1. Ni substituting for Si at the (114)[1-10] symmetric tilt grain boundary in C11b WSi2, substituting on the most compressed Si site, one solute atom per 0.82 nm²: r²SCAN (remark: not checked against measurements) E_seg relative to a substitutional site in bulk WSi2 (negative if bound) -0.78 eV
2. Ru atom replacing Si at the coincident-lattice interface between tetragonal WSi2(110) and the Si-terminated (111) face of 3C-SiC, one solute atom per 0.71 nm², matched at 4:9 surface cells, rotated by 0.2°, SiC strained by -1.7% and -2.5%: RPBE (remark: not checked against measurements; an idealized interface, with no sites tried inside the SiC) E_seg,min (from a substitutional site in bulk WSi2, negative if bound) -2.77 eV
3. Al substituting for Si at the coincidence interface of tetragonal WSi2(110) with N-terminated TiN(111), one solute atom per 0.71 nm², matched at 4:9 surface cells, rotated by 0.2°, TiN strained by 1.2% and 0.4%: RPBE (remark: not checked against measurements; an idealized interface, with no sites tried inside the TiN) E_seg,min (from a substitutional site in bulk WSi2, negative if bound) -0.62 eV